First-principles data

Q: What does r²SCAN+rVV10 give for Cu11Ir (space group #12)?
A: The density of states within about 0.4 eV of the Fermi level is 0.367 states/eV per atom.

Task: estimate the vdW-DF-C09 result for Mn4WNb (space group #164) (+3% biaxial strain in the (0001) plane) (remark: doubtful: the average over energy may be far from the value at the Fermi level itself, and can even change the other way).
Answer: density of states within about 0.4 eV of the Fermi level 1.460 states/eV per atom

Q: What does revTPSS give for ZrGe5As8 (space group #82)?
A: The density of states within about 0.4 eV of the Fermi level is 0.329 states/eV per atom.

Task: estimate the hybrid DFT (HSE06) result for Ni8Pd2CoMn (space group #107).
Answer: density of states within about 0.4 eV of the Fermi level 0.382 states/eV per atom, spin polarisation near the Fermi level -38.24 % and largest spin moment on one atom 4.030 μB